a single Au adatom at a B step (with a triangular microfacet) of Ag(111) was studied in PBEsol (remark: the same calculation in r2SCAN+rVV10 missed its lab check on metal adatoms), where its adsorption energy at the step's foot, from the free atom (negative if bound) equals -3.617 eV.
Within r²SCAN+rVV10, a single Hf adatom at an A step (with a square microfacet) of Pt(111) (remark: this method missed its lab check on metal adatoms; the adatom is metastable, as it's lower once it enters or rearranges the surface; the slab's magnetism may be an artefact) is found to have an adsorption energy at the step's foot, from the free atom (negative if bound) of -9.920 eV.